a-SiO2 (4.1 OH/nm²), gain peak (mostly the O-H stretch of hydrogen-bonded OH bonded to Si) in the infrared difference spectrum (after less before, reacting groups only, field normal to the surface, 20 cm-1 line width) of the step O-H* + SiH3(NiPr2) → O-SiH3* + HNiPr2, 1.5 nm² cell
functional: r²SCAN+rVV10
remark: not checked against measurements; one small patch, and a learned potential made the glass; the product may have lower forms
infrared intensity gained (per cell, as that of one line of the same height): 13 km/mol